Calculated properties

Within DFT-PBEsol, Cs2VPbCl6 [Fm-3m] (on the lattice of Cs2VPbBr6) is found to have a magnetic moment per atom of 0.30 Bohr magnetons per atom.

Within PBE+U, hexagonal Zn3FeCsF9 [P-6c2] is found to have a magnetic moment per atom of 0.29 Bohr magnetons per atom.